{"compound": "Cl-terminated Si(100)-(2×1) (one Cl per dimer atom)", "system": "one impact of a neutral 25 eV Kr atom, perpendicular incidence, target point 0.1 Å from the highest Si, line 0.75 Å from Cl lying 1.9 Å above the top and 0.10 Å from Si lying at the top, substrate at 0 K, depth zero at the host's highest atom and negative above it", "method": "r2SCAN molecular dynamics", "remark": "one trajectory, not a mean", "kinetic energy of the projectile (at 1.3 fs) [eV]": 25.02, "kinetic energy of the projectile (at 9.8 fs) [eV]": 24.95, "kinetic energy of the projectile (at 18.5 fs) [eV]": 24.12, "kinetic energy of the projectile (at 27.4 fs) [eV]": 19.47, "kinetic energy of the projectile (at 33.6 fs) [eV]": 13.45, "kinetic energy of the projectile (at 40.3 fs) [eV]": 8.75}
{"compound": "bare α-quartz SiO2(0001), closed by siloxane bridges", "system": "one impact of a neutral 25 eV Ar atom, incident along the normal, aimed at a point 0.1 Å from the highest Si atom, on a line that passes 1.57 Å from O at the top and 1.51 Å from O 0.1 Å below the top, slab at 0 K, depths below the host's highest atom, negative above it", "method": "r2SCAN molecular dynamics", "remark": "one trajectory, not a mean", "kinetic energy of the projectile (at 1.2 fs) [eV]": 25.03, "kinetic energy of the projectile (at 7.1 fs) [eV]": 24.85, "kinetic energy of the projectile (at 13.1 fs) [eV]": 23.39, "kinetic energy of the projectile (at 19.5 fs) [eV]": 16.23, "kinetic energy of the projectile (at 24.4 fs) [eV]": 5.15, "kinetic energy of the projectile (at 38.5 fs) [eV]": 1.69}